According to r2SCAN, AgPb16Zr12Ti3O48 in P1 has a bulk modulus of 97 GPa. According to r2SCAN+U+rVV10, Al2VO5 in Cmcm (remark: the magnetic order is undecided) has a magnetic moment of 0.1 μB per atom.